Computed values

| Crystal | Symmetry | Functional | Remark | Energy of mixing from Pb3SiGe4 and Ta3SiGe4 in the P-43m structure [meV/atom] |
|---|---|---|---|---|
| tetragonal Ge4PbSiTa2 | P-42m, #111 | DFT-PBE | doubtful: the cell and its end members may not have kept one structure | -2.847 |